Computed values

Q: What does r²SCAN+rVV10 give for VSI in Pnma?
A: The formation enthalpy is -0.98 eV atom⁻¹.

Q: What does HSE give for SrCuS2O6 in P2_1?
A: The formation enthalpy is -1.73 eV atom⁻¹.

Q: What does r²SCAN+rVV10 give for Ti4Te5 in P2_1/m?
A: The formation enthalpy is -0.85 eV atom⁻¹.

Task: estimate the r²SCAN result for MgCo in P4/mmm.
Answer: formation enthalpy 0.09 eV atom⁻¹

Task: estimate the r²SCAN+U result for RaMnFe4O8 in P31c.
Answer: formation enthalpy -1.92 eV atom⁻¹

Task: estimate the r²SCAN result for SrZnAl2S5 in P212121.
Answer: formation enthalpy -1.44 eV atom⁻¹

Q: What does r²SCAN give for YMo5 in F-43m?
A: The formation enthalpy is 0.27 eV atom⁻¹.

Q: What does r²SCAN+U give for YNiNbO5 in P1?
A: The formation enthalpy is -2.92 eV atom⁻¹.

Task: estimate the r²SCAN result for W6Ge in P4/nmm.
Answer: formation enthalpy 0.09 eV atom⁻¹

Task: estimate the r²SCAN result for Cd3Be2O5 in P4_2/mnm.
Answer: formation enthalpy -1.85 eV atom⁻¹

Q: What does r²SCAN give for Ir2Si3 in Pmn2_1?
A: The formation enthalpy is -0.57 eV atom⁻¹.

Task: estimate the r²SCAN result for Zn2WO5 in P-1.
Answer: formation enthalpy -1.96 eV atom⁻¹